Calculated properties

compound; case; functional; remark; result
amorphous SiO2 with 4.1 OH groups/nm²; "Ta atom (in a molecule with no bond to the surface; bonded to 5 N) of intact adsorbed Ta(NMe2)5, 0.69 nm⁻² coverage"; PBEsol ΔSCF on r2SCAN+rVV10 geometries; "not checked against measurements; one small patch, and a learned potential made the glass; the surface is metastable, as it has a lower form; at best metastable, as a reacted form is lower; less sure for a transition metal in a compound"; core-level Ta 4f7/2 binding-energy shift (relative to Ta bonded to 5 N in gaseous Ta(NMe2)5) 0.04 eV
bare cubic TaN(100), distorted; "surface Ta atom (bonded to 5 N, and to O of the adsorbate; 0.7 Å below the adsorbate-free surface's top heavy atom) beside intact adsorbed H2O, coverage 0.65 per nm²"; PBEsol ΔSCF on r2SCAN+rVV10 geometries; "its lab check passed, but had no case like this; the thin slab distorts; the surface is metastable, as it has a lower form; the slab is probably too thin, so it may be 0.4 eV off; at best metastable, as a reacted form is lower"; Ta 4f7/2 binding energy shift relative to the substrate peak -0.14 eV